At the r²SCAN+rVV10 level, NaGaP (space group C2/m) shows a ρ of 3.43 g/cm^3, an energy relative to the most stable decomposition products of 29 meV atom⁻¹ and a cohesive energy (E_coh) of 3.03 eV/atom.